Computed values

PET-OMat-S (machine-learned potential) run on BaSm2Se3 in #164 finished: bulk modulus = 58 GPa
HSE12 run on CaAsF in Cmcm finished: calculated band gap = 0.00 eV
r2SCAN+SOC run on B2AsBi in #160 finished: formation energy = 0.50 eV per atom
DFT (r2SCAN) run on elemental gallium (Ga) in #166 (remark: doubtful) finished: mean Fermi velocity = 13.53 10⁵ m/s
MVS run on CuInSn2O6 in #146, -3% axial strain in the [0001] direction finished: density of states within about 0.2 eV of the Fermi level = 0.747 states/eV per atom
DFT-PBEsol run on antiperovskite Ba3SnO in #221, +1.5% axial strain in the [001] direction finished: energy relative to the unstrained cell = 1.292 meV/atom, uniaxial stress, positive in tension = 0.951 GPa
DFT-PBEsol run on Hf3Fe in #63, (001) in-plane biaxial strain of +2% finished: density of states within about 0.2 eV of the Fermi level = 1.150 states/eV per atom, energy relative to the unstrained cell = 7.668 meV/atom, mean in-plane stress, positive in tension = 3.034 GPa
r2SCAN+rVV10 run on SnPt3S8 in #12 finished: volume = 19.9 Å³ per atom
RPA@r2SCAN run on PbSrAsBr in #160 finished: formation energy = -1.30 eV per atom
DFT (r2SCAN) run on MgAu2Ga in #194, (11-20) in-plane biaxial strain of +0.5% finished: density of states within about 0.2 eV of the Fermi level = 0.206 states/eV per atom, energy relative to the unstrained cell = 0.350 meV/atom, mean in-plane stress, positive in tension = 0.727 GPa
DFT (r2SCAN) run on CuNiS2 in #194 finished: density of states within about 0.2 eV of the Fermi level = 0.622 states/eV per atom
MACE-MPA-0 (machine-learned potential) run on Gd2Sc2O in P4/mmm, at 8 GPa finished: volume = 20.3 Å³ per atom
r2SCAN+rVV10 run on MnBr2 in C2/m (remark: doubtful) finished: mean electron effective mass = 1.66 electron masses
DFT-PBEsol run on CaSbO3 in #12 finished: volume = 13.5 Å³ per atom
DFT-PBEsol run on Hf2ZrNi4Si4 in Immm finished: lowest optical phonon at the zone centre (negative if imaginary) = 95.73 cm⁻¹
rVV10 run on SnAt2 in #166 finished: elastic constant C13 = 13.12 GPa, elastic constant C33 = 26.90 GPa, elastic constant C44 = 7.75 GPa, Poisson's ratio (Hill average) = 0.317